First-principles data

an O vacancy near the interface of orthorhombic HfO2(100) on amorphous SiO2, 3.0 Å into the orthorhombic HfO2 from interface 1, at a site bonded to 4 Hf by r2SCAN meta-GGA (remark: one site in one model; a metastable level in HSE06; the same calculation in HSE06 missed its lab check) → trap level E_t(0/-1) referenced to E_V of orthorhombic HfO2 4.57 eV, trap level E_t(-1/-2) referenced to E_V of orthorhombic HfO2 4.47 eV